B₆Hf₂Mg (P6/mmm, #191) by AM05 (remark: doubtful: it includes the strain energy of another functional's geometry) -> formation energy -0.7 eV/atom